{"formula": "CsBr", "sg": "P63/mmc", "case": "initialized in the P63/mmc phase", "xc": "DFT-r2SCAN", "density [g/cm³]": 3.643, "mean distance to the nearest neighbour [Å]": 3.652, "lattice constant a [Å]": 5.018, "lattice constant c [Å]": 8.895, "shortest distance from Cs to another atom [Å]": 3.652, "lab value": "CsBr (phase not stated): density = 4.5692 g/cm³ (80 K)"}